Computed values

compound  symmetry  theory  total magnetic moment per atom [μB per atom]
Be2Sn2As3P  C2  r²SCANh  0.00
Na2Zn2S3  C2/c  r²SCAN+rVV10  0.00
Na3Sr4Al5  P63/mmc  r²SCAN+rVV10  0.00
wurtzite-stannite Cu2HgGeS4  Pmn21  HSE  0.00